Simulation summary

| crystal | system | functional | remark | ¹¹⁵In quadrupole coupling C_Q (eQV_zz/h) [MHz] | asymmetry parameter η of the electric field gradient tensor |
|---|---|---|---|---|---|
| a-In-Ga-O (cation ratio In:Ga = 1:2) | In atom (bonded to 6 O; 3.32 Å from the defect) at an O vacancy (charge +2; the missing O was bonded to 1 In and 2 Ga; nearest metals Ga at 1.8 Å, In at 2.1 Å, Ga at 2.6 Å, Ga at 3.2 Å and In at 3.3 Å) | r²SCAN | such values missed their lab check, which had only other elements; a learned potential made the glass; includes a lasting rearrangement of the glass | 204 | 0.29 |